Computed values

compound; symmetry; case; functional; O adsorption energy from a machine-learned potential (geometry optimized with that potential, not DFT) [eV]
Nb4GaB; Cmcm; (101) surface; learned potential, on a structure that it relaxed and DFT didn't; -2.468